{"formula": "ordered Sn0.25Ge0.5Si0.25O2", "sg": "P2/m", "xc": "HSE06@PBE", "calculated bandgap [eV]": 3.61}
{"formula": "K6MnO4", "sg": "P63mc", "case": "neutral Mn vacancy (VMn), supercell of 44 atoms", "xc": "HSE06", "calculated energy of the lowest unoccupied state relative to the highest occupied state [eV]": 1.336, "total magnetic moment per cell [μ_B]": 13, "maximum local spin moment [μ_B]": 3.868}
{"formula": "Zn3SiGe2N6", "sg": "C2/m", "xc": "r2SCAN", "cell length a [angstrom]": 5.049, "b lattice parameter [angstrom]": 8.748, "cell parameter along the c axis [angstrom]": 5.282}
{"formula": "In3GaTe2Se2", "sg": "P3m1", "case": "Pb substituting for In (next to 1 In and 3 Se), 1 in 12", "xc": "PBE+D3(BJ)", "remark": "doubtful: the moment doesn't fit the electron count, so bands are partly filled on this k-mesh", "total magnetic moment per cell [μ_B]": 0.556, "maximum local spin moment [μ_B]": 0.074}
{"formula": "Tl2SnCl6(111)", "sg": "Fm-3m", "case": "17.8 Å thick film", "xc": "LDA", "surface energy γ [J m⁻²]": 0.14}
{"formula": "CeSn3(111)", "sg": "Pm-3m", "case": "5.4 Å thick film", "xc": "PBE", "surface energy γ [J m⁻²]": 0.66}
{"formula": "ordered Hf0.5Zr0.5S1.5Te0.5", "sg": "Cm", "case": "ultrathin sheet, thickness of 3 layers", "xc": "r2SCAN+D3(BJ)", "remark": "doubtful", "CBM depth below vacuum [eV]": 5.09}
{"formula": "rutile TiO2(100)", "sg": "P42/mnm", "case": "6.9 Å thick film", "measured": "TiO2 (rutile, P42/mnm): mean surface energy = 2.2 J/m² (calorimetry)", "xc": "PBE", "surface energy γ [J m⁻²]": 0.73}
{"formula": "RbAlGeO4", "sg": "P63", "xc": "PBE", "bulk elastic modulus [GPa]": 57}
{"formula": "CrMn2O6", "sg": "Cmce", "case": "ultrathin sheet, thickness of 2 layers", "xc": "LDA+U", "maximum local spin moment [μ_B]": 3.034}
{"formula": "Ga2AlP2As", "sg": "P3m1", "xc": "PBEsol", "cell length a [angstrom]": 3.902, "cell parameter along the c axis [angstrom]": 9.566}
{"formula": "CdZnSSe", "sg": "R3m", "case": "neutral Zn vacancy, 28-atom cell", "xc": "PBEsol", "remark": "doubtful: the moment doesn't fit the electron count, so bands are partly filled on this k-mesh", "total magnetic moment per cell [μ_B]": 0.990, "maximum local spin moment [μ_B]": 0.081}
{"formula": "KSbO3", "sg": "R-3", "xc": "PBE", "ΔEf [eV/atom]": -1.58}
{"formula": "Mo", "case": "(110)-oriented film, ca. 9 Å thick, outermost molybdenum exchanged for niobium", "xc": "PBEsol", "electronic DOS in a window of about ±0.2 eV centered on the Fermi energy [states/eV per atom]": 0.733}
{"formula": "ordered Sn0.5Ge0.5Se0.5Te0.5(11-20)", "sg": "R3m", "case": "8.5 Å thick film", "xc": "PBE", "surface energy γ [J m⁻²]": 0.20}
{"formula": "B2 ScAg(110)", "sg": "Pm-3m", "case": "4.9 Å thick film", "xc": "PBE", "surface energy γ [J m⁻²]": 1.11}